Calculated properties

Compound & Space group & Method & Remark & Top optical phonon [cm⁻¹] \\
\hline
NbVO5 & P21/m & CHGNet 0.3.0 (machine-learned potential) & without LO-TO splitting & 921 \\